Simulation summary

HfN6Ti3Zr2 (No. 12) | rev-vdW-DF2 (remark: doubtful: it includes the strain energy of another functional's geometry) | mixing energy relative to HfTiN2 and ZrTiN2 in the R-3m structure 0.938 meV per atom